At the DD-PBE0 on HSE06 geometries level, a Mg substitutional on Sn in rutile tin(IV) oxide (P4$_2$/mnm) (charge +1, spin 3/2, about Cs symmetry, nucleus: Sn with 6 O at 2.00 to 2.18 Å, 2.18 Å from the atom with the most spin, mean of 2 alike) (remark: a lower, rearranged state exists; the ground state is unsure; the isotropic part lacks core polarization) shows an isotropic component of the tin-119 hyperfine tensor of 40.1 MHz and an anisotropic ¹¹⁹Sn hyperfine coupling constant b (A∥ = a + 2b) of 1.99 MHz.